DFT results

SOGGA11 gives the point defect Ni_{Mn} in silver copper manganese selenide (AgCu2MnSe4) [I-42m, no. 121] (1-in-4 replacement) an electronic DOS in a window of about ±0.4 eV centered on the Fermi energy of 0.704 states/eV per atom, a spin polarisation in the vicinity of the Fermi level of 18.69 %, a net spin magnetic moment per cell of 8.108 μB and a maximum local spin moment of 3.403 μB.